DFT results

At the PBEsol level, aluminum triiodide [P2_1/c] shows a lattice constant a of 9.634 Å, a lattice constant b of 6.141 Å, a lattice constant c of 11.895 Å and a cell angle β of 107.84 degrees. According to r²SCAN+D4, Heusler Ru2TiSn has a lattice constant a of 6.239 Å.